First-principles data

Calculations on a shorted capacitor of tetragonal (P4mm) PbTiO3 (001) between VN(001) electrodes (16 cation planes thick, ending in TiO2 below and PbO above, rock-salt VN strained to fit the film, abrupt single-domain model, polarized toward the top interface, at the interface that the polarization points toward) with r2SCAN+rVV10 (remark: not checked against measurements; the electrode is strained by up to 5.3%) yield an interfacial Pb–V contact density (Pb in the film, V in the electrode) of 6.6 per nm², a min. contact length (film Pb to electrode V) of 2.90 Å and an average Pb(film)–V(electrode) contact distance of 2.90 Å.